Simulation summary

Q: What does DFT-HSE06 give for tetragonal In2CS (No. 122)?
A: The mean atomic volume is 20.6 A^3/atom.